{"compound": "GeSi3", "space_group": "Pm", "system": "neutral Si vacancy (site 11 of 12), 32-atom cell, Ge-rich growth conditions", "method": "DFT (r2SCAN)", "remark": "doubtful: it includes the strain energy of another functional's geometry", "E_form [eV]": 3.68}
{"compound": "full-Heusler Ba2AuSb", "system": "(110)-oriented surface, 14.3 Å thick layer", "method": "PBEsol+D3", "remark": "doubtful: it includes the strain energy of another functional's geometry", "surface energy per unit area [J m⁻²]": 0.72}
{"compound": "Hf3Zr2S4Se6", "space_group": "Cm", "system": "two-dimensional structure, 2 monolayers", "method": "rVV10", "energy of cleavage [J m⁻²]": 0.40}
{"compound": "Ba2Zn2Al", "space_group": "C2/m", "system": "(010)-oriented surface, 7.4 Å thick layer", "method": "DFT (PBEsol)", "surface energy per unit area [J m⁻²]": 0.59}
{"compound": "Y2Sc3AlN6", "space_group": "C2", "system": "neutral Al vacancy, cell size N_atoms = 48", "method": "r2SCAN+D3(BJ)", "remark": "doubtful: the moment doesn't fit the electron count, so bands are partly filled on this k-mesh", "total magnetization of the cell [μB]": 1.296, "largest on-site spin moment [μB]": 0.346}
{"compound": "LaSnSe", "space_group": "I4/mmm", "system": "(100) surface, 6.3 Å film", "method": "DFT (r2SCAN)", "E_vac − EF [eV]": 3.92}
{"compound": "B11 TiAu", "space_group": "P4/nmm", "system": "Pb-on-Au substitution, 1 out of 16", "method": "r2SCAN+SOC", "remark": "doubtful: the average over energy may be far from the value at the Fermi level itself, and can even change the other way", "DOS near EF (about ±0.4 eV) [states/eV per atom]": 0.526}
{"compound": "Zn3Al2Sn3N8", "space_group": "P-4", "system": "Sc substituting for Al (site 2 of 2), 1 in 4", "method": "DFT (PBEsol)", "substitution energy E_sub [eV]": -0.44}
{"compound": "YCuZn", "space_group": "P-62m", "method": "r2SCAN+SOC", "DOS near EF (about ±0.2 eV) [states/eV per atom]": 0.648}
{"compound": "Ba2IrPdIn4", "space_group": "Amm2", "system": "(110) surface, 9.8 Å film", "method": "DFT (r2SCAN)", "surface energy per unit area [J m⁻²]": 0.90}
{"compound": "Mg2Cd3S4Te", "space_group": "R3m", "system": "(11-20)-oriented surface, 8.3 Å thick layer", "method": "r2SCAN+rVV10", "surface energy per unit area [J m⁻²]": 0.52}
{"compound": "Ti2RhNiSb2", "space_group": "R3m", "system": "(11-20)-oriented surface, 10.5 Å thick layer", "method": "DFT (PBEsol)", "total magnetic moment per atom [μB/atom]": 0.08}
{"compound": "chalcopyrite cadmium germanium arsenide", "system": "S-on-As substitution, 1 out of 16", "method": "hybrid DFT (HSE06)", "remark": "doubtful: it includes the strain energy of another functional's geometry", "substitution energy E_sub [eV]": 0.45}
{"compound": "LaNi2Al5", "space_group": "Immm", "system": "Mn-on-Ni substitution, 1 out of 8", "method": "MACE-MPA-0 (machine-learned potential)", "substitution energy E_sub [eV]": 1.41}
{"compound": "Mn4Ir7Ge6", "space_group": "Im-3m", "system": "Fe-on-Mn substitution, 1 out of 8", "method": "DFT (PBEsol)", "remark": "not the ground state", "DOS near EF (about ±0.4 eV) [states/eV per atom]": 0.671, "near-EF spin polarization [%]": 6.05, "total magnetization of the cell [μB]": 32.56, "largest on-site spin moment [μB]": 3.810}
{"compound": "SRO", "space_group": "C222_1", "method": "DFT (r2SCAN)", "cell parameter a [Å]": 5.589, "unit-cell edge length b [Å]": 9.606, "lattice constant c [Å]": 9.355}
{"compound": "Y2ScN3", "space_group": "Cmc2_1", "system": "neutral Cu interstitial, 36-atom supercell, elemental reference states", "method": "MACE-MPA-0 (machine-learned potential)", "remark": "doubtful", "E_form [eV]": 2.38}
{"compound": "CdI2-type silicon disulfide", "system": "W-on-Si substitution, 1 out of 24", "method": "r2SCAN+rVV10", "total magnetization of the cell [μB]": 2, "largest on-site spin moment [μB]": 1.111}
{"compound": "TlHgAsS3", "space_group": "Cmce", "system": "Au-on-Hg substitution, 1 out of 4", "method": "TM", "calculated widest band gap in the vicinity of the Fermi level [eV]": 0.644, "calculated energy gap between occupied and unoccupied states [eV]": 0.000}
{"compound": "Zr3Se", "space_group": "I-4", "system": "(110)-oriented surface, 7.8 Å thick layer", "method": "DFT (r2SCAN)", "DOS near EF (about ±0.2 eV) [states/eV per atom]": 0.944}
{"compound": "Mg2SiO4", "space_group": "Fd-3m", "system": "Pt substituting for Mg, 1 in 16", "method": "hybrid DFT (HSE06)", "substitution energy E_sub [eV]": 7.25}
{"compound": "CaNiRuGe2", "space_group": "I-4m2", "method": "vdW-DF-C09", "remark": "doubtful: it includes the strain energy of another functional's geometry", "E_form [eV atom⁻¹]": -0.53}
{"compound": "MgPb7Se8", "space_group": "C2/m", "method": "DFT (PBEsol)", "V/N [Å³/atom]": 27.4}
{"compound": "cubic barium fluoride", "method": "hybrid DFT (HSE06)", "polycrystalline longitudinal sound velocity [km/s]": 4.341, "polycrystalline transverse sound velocity [km/s]": 2.295, "Debye temperature derived from elastic moduli [K]": 281.7, "observed": "longitudinal speed of sound = 4.342 km/s (fluorite, 298 K, Hill average, pulse superposition), transverse speed of sound = 2.28 km/s (fluorite, polycrystal), Debye temperature = 282 K (cubic)"}
{"compound": "silver thioarsenate", "space_group": "Pmn2_1", "system": "Na-on-Ag substitution (site 2 of 2), 1 out of 12", "method": "evGW0@r2SCAN", "calculated widest band gap in the vicinity of the Fermi level [eV]": 1.503, "calculated energy gap between occupied and unoccupied states [eV]": 1.503}
{"compound": "RhPdBi4", "space_group": "P4/mmm", "system": "(101)-oriented surface, 15.4 Å thick layer", "method": "HSE12s", "remark": "doubtful: it includes the strain energy of another functional's geometry", "surface energy per unit area [J m⁻²]": 0.60}
{"compound": "AgZn2Ga", "space_group": "P4/mmm", "system": "(110)-oriented surface, 4.8 Å thick layer", "method": "DFT (r2SCAN)", "remark": "doubtful", "E_vac − EF [eV]": 4.43}
{"compound": "TiCu5", "space_group": "F-43m", "method": "hybrid DFT (HSE06)", "V/N [Å³/atom]": 12.9}
{"compound": "Fe5Co3PtNi", "space_group": "P4mm", "system": "(110) surface, 3.8 Å film", "method": "DFT (PBEsol)", "total magnetic moment per atom [μB/atom]": 2.09}
{"compound": "Ti4InBiN2", "space_group": "P-6m2", "system": "P substituting for N, 1 in 8", "method": "r2SCAN+rVV10", "DOS near EF (about ±0.4 eV) [states/eV per atom]": 0.632}
{"compound": "Ta2CrS5Se", "space_group": "Cm", "system": "P-on-Se substitution, 1 out of 4", "method": "HSE06+D3(BJ)", "remark": "doubtful: the cell isn't fully relaxed", "DOS near EF (about ±0.4 eV) [states/eV per atom]": 0.157, "near-EF spin polarization [%]": -97.14, "total magnetization of the cell [μB]": 9, "largest on-site spin moment [μB]": 2.748}
{"compound": "Ru4GeSi3", "space_group": "P4/mmm", "method": "DFT (PBEsol)", "DOS near EF (about ±0.2 eV) [states/eV per atom]": 0.160, "Hill-averaged shear modulus GH [GPa]": 109.4, "VRH-averaged elastic modulus E [GPa]": 288.4, "elastic stiffness c11 [GPa]": 502.1, "elastic stiffness c12 [GPa]": 141.2, "elastic stiffness c13 [GPa]": 150.9}